DFT results

Q: What does DFT (r2SCAN) give for tetragonal ordered Au$_{3}$Ga$_{0.5}$Al$_{0.5}$ in I4/mmm?
A: The Au 5d partial density of states at the Fermi level per eV per Au atom is 0.10, the Ga 4s partial density of states at the Fermi level per eV per Ga atom is 0.25, the Ga 4p partial density of states at the Fermi level per eV per Ga atom is 0.33 and the Al 3p partial density of states at the Fermi level per eV per Al atom is 0.34.